compound  symmetry  system  theory  remark  result
Hf1 O4 Zr1  Pc  Sr incorporated on the Hf sublattice (SrHf), net spin 1 μB at charge -1 and 0 μB at charge -2  DD-r2SCAN  one charge is never the lowest (negative U); from an extrapolated curve; such barriers missed their lab check, and real ones can be far lower  Marcus-theory energy barrier to electron capture, initial charge -1 1.92 eV
zinc-blende GaP  F-43m  Ir incorporated on the Ga sublattice (IrGa), net spin 3 μB at charge -1 and 2 μB at charge -2  DD-r2SCAN  the spin is unsure; such barriers missed their lab check, and real ones can be far lower  Marcus-theory energy barrier to electron capture, initial charge -1 0.10 eV
monoclinic HfO2  P21/c  W on Hf's site next to a vacancy of O, on the O site with 3 Hf neighbours at a mean 2.08 Å, net spin 3 μB at charge -1 and 2 μB at charge -2  hybrid DFT (HSE06)  the spin is unsure; the carrier changes its orbital on the way; such barriers missed their lab check, and real ones can be far lower  Marcus-theory energy barrier to electron capture, initial charge -1 0.01 eV
diamond cubic Si  Fd-3m  complex formed by Mn at an interstitial site and a substitutional Ga atom (Mn_i–Ga_Si), net spin 5 μB at charge +1 and 4 μB at charge 0  HISS  such barriers missed their lab check, and real ones can be far lower  Marcus-theory energy barrier to electron capture, initial charge +1 0.08 eV
anatase TiO2  I4_1/amd  Co incorporated on the Ti sublattice (CoTi), net spin 2 μB at charge +1 and 1 μB at charge 0  HISS  the same atoms are lower as another defect; a lower electronic state was found; such barriers missed their lab check, and real ones can be far lower  Marcus-theory energy barrier to electron capture, initial charge +1 0.46 eV
beta-Ga2O3  C2/m  Br incorporated on the O sublattice (BrO), on the O site with 3 Ga neighbours at a mean 1.91 Å, net spin 1 μB at charge +2 and 0 μB at charge +1  hybrid DFT (HSE06)  one charge is never the lowest (negative U); the host also self-traps holes; from an extrapolated curve; such barriers missed their lab check, and real ones can be far lower  Marcus barrier for hole capture in charge state +1 0.19 eV
hexagonal La2O3  P-3m1  Ni incorporated on the La sublattice (NiLa), net spin 2 μB at charge -1 and 1 μB at charge -2, in a metastable form at charge -1  DD-r2SCAN  it has rearranged away from the named sites; the host also self-traps holes; such barriers missed their lab check, and real ones can be far lower  Marcus barrier for hole capture in charge state -2 1.57 eV
cubic ZnTe  -  Ge incorporated on the Zn sublattice (GeZn), net spin 0 μB at charge +2 and 1 μB at charge +1  DFT (r2SCAN)  such barriers missed their lab check, and real ones can be far lower  Marcus-theory energy barrier to electron capture, initial charge +2 1.58 eV; classical barrier for hole capture at charge state +1 (configuration-coordinate diagram) 0.00 eV; Marcus barrier for hole capture in charge state +1 0.00 eV
zinc-blende SiGe  -  Zn incorporated on the Si sublattice (ZnSi), an ordered alloy, net spin 2 μB at charge 0 and 1 μB at charge -1  hybrid DFT (HSE06)  the spin is unsure; depends on the cell's size; such barriers missed their lab check, and real ones can be far lower  Marcus barrier for hole capture in charge state -1 0.06 eV
alpha-quartz SiO2  P3_221  complex formed by H at an interstitial site and Ge incorporated on the Si sublattice (H_i–Ge_Si), net spin 0 μB at charge +1 and 1 μB at charge 0  hybrid DFT (HSE06)  it has rearranged away from the named sites; one charge is never the lowest (negative U); other motions may carry the capture; one vibration describes it poorly; such barriers missed their lab check, and real ones can be far lower  Marcus-theory energy barrier to electron capture, initial charge +1 0.00 eV
wurtzite BeO  P6_3mc  H at an interstitial site (H_i), net spin 0 μB at charge +1 and 1 μB at charge 0, in a metastable form at charge +1  DD-r2SCAN  one charge is never the lowest (negative U); one vibration describes it poorly; the carrier changes its orbital on the way; such barriers missed their lab check, and real ones can be far lower  Marcus-theory energy barrier to electron capture, initial charge +1 0.01 eV
m-ZrO2  -  Pt incorporated on the Zr sublattice (PtZr), net spin 1 μB at charge -3 and 0 μB at charge -4, in a metastable form at charge -4  hybrid DFT (HSE06)  one charge is never the lowest (negative U); it has rearranged away from the named sites; the host also self-traps holes; such barriers missed their lab check, and real ones can be far lower  Marcus barrier for hole capture in charge state -4 1.58 eV
wurtzite AlN  P6_3mc  Os incorporated on the Al sublattice (OsAl), net spin 1 μB at charge +2 and 0 μB at charge +1  hybrid DFT (HSE06)  the carrier changes its orbital on the way; such barriers missed their lab check, and real ones can be far lower  Marcus barrier for hole capture in charge state +1 0.18 eV
wurtzite GaN  P6_3mc  complex formed by Sn incorporated on the Ga sublattice and Mn incorporated on the Ga sublattice (SnGa–MnGa), net spin 3 μB at charge +2 and 4 μB at charge +1  DD-r2SCAN  the pair isn't bound at some charges; such barriers missed their lab check, and real ones can be far lower  Marcus-theory energy barrier to electron capture, initial charge +2 2.36 eV; Marcus barrier for hole capture in charge state +1 0.00 eV
4H-SiC  -  complex formed by F incorporated on the C sublattice and C on the Si site (FC–CSi), on the hexagonal site of Si and the quasi-cubic site of C, net spin 0 μB at charge +1 and 1 μB at charge 0  DFT (r2SCAN)  may be a broken-symmetry spin state; other motions may carry the capture; one vibration describes it poorly; such barriers missed their lab check, and real ones can be far lower  Marcus-theory energy barrier to electron capture, initial charge +1 0.04 eV
β-Si3N4  -  complex formed by a N monovacancy and Hf incorporated on the Si sublattice (VN–HfSi), on the N site with 3 Si neighbours at a mean 1.73 Å, net spin 0 μB at charge +3 and 1 μB at charge +2, in a metastable form at charge +2  DFT (r2SCAN)  one charge is never the lowest (negative U); one vibration describes it poorly; one charge would lose its carrier to a band; from an extrapolated curve; such barriers missed their lab check, and real ones can be far lower  Marcus-theory energy barrier to electron capture, initial charge +3 2.15 eV; Marcus barrier for hole capture in charge state +2 0.51 eV
zinc-blende InP  F-43m  Ni incorporated on the In sublattice (NiIn), net spin 3 μB at charge 0 and 2 μB at charge -1  hybrid DFT (HSE06)  a real capture probably passes through an excited state; such barriers missed their lab check, and real ones can be far lower  Marcus-theory energy barrier to electron capture, initial charge 0 1.42 eV; Marcus barrier for hole capture in charge state -1 0.00 eV
alpha-quartz GeO2  -  Mg incorporated on the Ge sublattice (MgGe), net spin 0 μB at charge 0 and 1 μB at charge -1, in a metastable form at charge -1  HISS  it has rearranged away from the named sites; one vibration describes it poorly; from an extrapolated curve; such barriers missed their lab check, and real ones can be far lower  Marcus-theory energy barrier to electron capture, initial charge 0 0.36 eV; Marcus barrier for hole capture in charge state -1 1.33 eV
diamond (C)  -  substitutional Rh atom (RhC), net spin 1 μB at charge 0 and 0 μB at charge -1  DFT (r2SCAN)  the spin is unsure; other motions may carry the capture; the carrier changes its orbital on the way; such barriers missed their lab check, and real ones can be far lower  Marcus-theory energy barrier to electron capture, initial charge 0 0.10 eV
cubic AlAs  -  O incorporated on the As sublattice (OAs), net spin 0 μB at charge +1 and 1 μB at charge 0  hybrid DFT (HSE06)  other motions may carry the capture; such barriers missed their lab check, and real ones can be far lower  Marcus-theory energy barrier to electron capture, initial charge +1 0.02 eV
zinc-blende GaAs  F-43m  Se on As's site next to a vacancy of As, net spin 0 μB at charge 0 and 1 μB at charge -1  HISS  one charge is never the lowest (negative U); the same atoms are lower as another defect; it has rearranged away from the named sites; one vibration describes it poorly; other motions may carry the capture; such barriers missed their lab check, and real ones can be far lower  Marcus barrier for hole capture in charge state -1 0.01 eV
cubic In2O3  -  Br incorporated on the O sublattice (BrO), net spin 0 μB at charge +3 and 1 μB at charge +2  DD-r2SCAN  the host also self-traps holes; from an extrapolated curve; such barriers missed their lab check, and real ones can be far lower  Marcus barrier for hole capture in charge state +2 0.26 eV
periclase (MgO)  -  Rh incorporated on the Mg sublattice (RhMg), net spin 0 μB at charge +1 and 1 μB at charge 0  hybrid DFT (HSE06)  such barriers missed their lab check, and real ones can be far lower  Marcus-theory energy barrier to electron capture, initial charge +1 0.21 eV; classical barrier for hole capture at charge state 0 (configuration-coordinate diagram) 0.93 eV; Marcus barrier for hole capture in charge state 0 0.67 eV
zircon (ZrSiO4)  -  O monovacancy (VO), net spin 0 μB at charge +2 and 1 μB at charge +1  hybrid DFT (HSE06)  one charge is never the lowest (negative U); other motions may carry the capture; one vibration describes it poorly; such barriers missed their lab check, and real ones can be far lower  Marcus-theory energy barrier to electron capture, initial charge +2 0.03 eV